According to PBEsol, rutile-type TiO2 with 2 substitutional Al on the Ti sublattice and 1 vacancy on the O sublattice per 16-formula-unit cell (+2% biaxially strained (100) film, most stable arrangement identified, space group P1, axes as in ideal rutile, single-domain state at constant strain and 0 K) (remark: the same calculation in r2SCAN+rVV10 missed its lab check; the rutile cell can't hold a distortion that may lower it; the cell is polar, so this may be a frozen ferroelectric's response; undoped rutile TiO2 comes out much too soft) has a permittivity between fields of ±1 MV/cm (normal to the film) of 77.6, a polarization induced by 1 MV/cm (normal to the film, in the stiffer sense) of 6.75 μC/cm² and an energy density stored at 1 MV/cm (normal to the film, in the stiffer sense) of 3.37 J/cm³.

According to PBEsol, a periodic (110) heterostructure of rutile-structured TiO2 and HfO2 (2/2 periodicity in cation planes, lattice fixed at its zero-stress parameters, space group P-1, directions as in ideal rutile with a ≤ b, single domain at T = 0 K) (remark: the same calculation in r2SCAN+rVV10 missed its lab check; undoped rutile TiO2 comes out much too soft) has a permittivity between fields of ±1 MV/cm (normal to the layers) of 44.2, a polarization induced by 1 MV/cm (normal to the layers) of 3.83 μC/cm² and an energy density stored at 1 MV/cm (normal to the layers) of 1.91 J/cm³.

According to r2SCAN+rVV10 with PBEsol's Born charges and ε∞, a (111) superlattice of perovskite SrTiO3 and SrHfO3 (2 and 2 cation planes in turn, stress-free, space group Pc, pseudocubic axes a ≤ b ≤ c, single domain at 0 K and fixed strain) (remark: this method missed its lab check; omits the quantum motion that keeps real SrTiO3 non-polar) has a permittivity between fields of ±1 MV/cm (normal to the layers) of 59.2, a polarization induced by 1 MV/cm (normal to the layers, in the stiffer sense) of 5.12 μC/cm², an energy density stored at 1 MV/cm (normal to the layers, in the stiffer sense) of 2.55 J/cm³, a polarization induced by 1 MV/cm (normal to the layers, in the softer sense) of 5.18 μC/cm² and an energy density stored at 1 MV/cm (normal to the layers, in the softer sense) of 2.59 J/cm³.

According to LDA, rutile-phase TiO2 with 1 beryllium substituted for titanium and 1 interstitial beryllium for every 16 formula units (lowest arrangement found, stress-free, space group C2/m, the ideal rutile cell's axes a ≤ b, single domain at 0 K and fixed strain) (remark: the same calculation in r2SCAN+rVV10 missed its lab check; the rutile cell is partly reconstructed; the rutile cell can't hold a distortion that may lower it; undoped rutile TiO2 comes out much too soft) has a permittivity between fields of ±1 MV/cm (along c) of 170, a polarization induced by 1 MV/cm (along c) of 14.94 μC/cm² and an energy density stored at 1 MV/cm (along c) of 7.14 J/cm³.